Simulation summary

We ran rev-vdW-DF2 on the CF3C(O)2CHC(CF3)O/Ru(0001) adsorption system and found that its smallest bond length between O of the adsorbate and Ru of the surface is 1.99 angstrom, its smallest bond length between C of the adsorbate and Ru of the surface is 2.23 angstrom, its d_max(O-C) within the adsorbate is 1.45 angstrom, its d_max(C-C) within the adsorbate is 1.56 angstrom and its d_max(C-F) within the adsorbate is 1.39 angstrom.